DFT results

crystal & theory & remark & bond dissociation energy (BDE) at 0 K [eV] \\
\hline
reaction CH₂FI(g) → CHFI(g) + H(g) & B2GP-PLYP-D3(BJ)//ωB97X-D3(BJ) & not checked against measurements & 4.12 \\
gas-phase dissociation i-Si4H10 → SiH(SiH3)2 + SiH3 & CCSD(T)//ωB97X-D3(BJ) & not checked against measurements & 3.14 \\